r2SCAN+rVV10 predicts that an m-Hf0.5Zr0.5O2 (001) slab in vacuum (P21/c, 2 cation layers) (Hf and Zr in alternate planes, with 2 H2O taken up on each face per 27 Å² cell) (remark: not checked against measurements; sensitive to the arrangement of H) has a mean bond distance of OH bridging 2 cations on the side with the higher vacuum level of 2.19 angstrom, a mean q_Bader of OH bound to 2 cations (face with higher E_vac) of -0.70 e, a mean d(cation–H2O) for H2O bonded to 1 cation on the face with higher E_vac of 2.37 angstrom and an average Bader charge q(H2O) at sites with 1 nearest-neighbour cation on the face of higher vacuum level of 0.01 e.

r2SCAN+rVV10 predicts that an antipolar Pbca ZrO2 (201) slab in vacuum (8 cation layers) (indexed on a 10.1 × 5.3 × 5.1 Å cell, with 3 H2O taken up on each face per 75 Å² cell) (remark: not checked against measurements) has an average metal–OH bond length of surface μ_2-OH of 2.20 angstrom, an avg. OH Bader charge (at the surface, bound to 2 cations) of -0.71 e, a mean d(M–H2O) for surface H2O bonded to 1 cation of 2.20 angstrom and an average net charge from Bader analysis of surface H2O coordinated to 1 metal center of 0.01 e.

r2SCAN+rVV10 predicts that an m-HfO2 (-111) slab in vacuum (P21/c, 5 cation layers) (with 5 H2O taken up on each face per 44 Å² cell) (remark: not checked against measurements) has an average metal–OH bond length of surface μ_2-OH of 2.16 angstrom, an avg. OH Bader charge (at the surface, bound to 2 cations) of -0.69 e, an average Bader charge of surface H2O not bonded to any cation of 0.00 e, a mean d(M–H2O) for surface H2O bonded to 1 cation of 2.32 angstrom and an average net charge from Bader analysis of surface H2O coordinated to 1 metal center of 0.01 e.

r2SCAN+rVV10 gives a freestanding corundum-type Al2O3 (α phase, R-3c) nanosheet with (11-20) faces and a thickness of 6 cation layers (indexed on a 4.8 × 4.8 × 13.0 Å cell, with 2 H2O taken up on each face per 36 Å² cell) (remark: not checked against measurements) an average metal–OH bond length of surface μ_2-OH of 1.86 angstrom, an avg. OH Bader charge (at the surface, bound to 2 cations) of -0.85 e, an average metal–OH bond length of surface μ_3-OH of 1.97 angstrom and an avg. OH Bader charge (at the surface, bound to 3 cations) of -0.88 e.

r2SCAN+rVV10 gives a freestanding anatase (I41/amd) TiO2 (112) slab with 6 cation layers (with 4 H2O taken up on each face per 29 Å² cell) (remark: not checked against measurements) an average metal–OH bond length of surface μ_2-OH of 2.04 angstrom, an avg. OH Bader charge (at the surface, bound to 2 cations) of -0.63 e, an average Bader charge of surface H2O not bonded to any cation of 0.00 e, a mean d(M–H2O) for surface H2O bonded to 1 cation of 2.11 angstrom and an average net charge from Bader analysis of surface H2O coordinated to 1 metal center of 0.03 e.

r2SCAN+rVV10 gives free-standing GeO2 in the rutile structure (P42/mnm, (110) slab, thickness = 4 cation layers) (2×1 cell, with 4 H2O taken up on each face per 36 Å² cell) (remark: not checked against measurements) an average metal–OH bond length of surface μ_2-OH of 1.93 angstrom, an avg. OH Bader charge (at the surface, bound to 2 cations) of -0.65 e, an average Bader charge of surface H2O not bonded to any cation of 0.01 e, a mean d(M–H2O) for surface H2O bonded to 1 cation of 1.99 angstrom and an average net charge from Bader analysis of surface H2O coordinated to 1 metal center of 0.04 e.